compound	theory	shortest adsorbate-to-substrate C–Rh bond distance [Å]	shortest adsorbate-to-substrate O–Rh bond distance [Å]	longest C–H bond in the adsorbed species [Å]	longest C–C bond in the adsorbed species [Å]	d(C–O) in the adsorbate [Å]
CH2CHCHCO/Rh(111) adsorption system	rev-vdW-DF2	2.04	2.09	1.10	1.46	1.29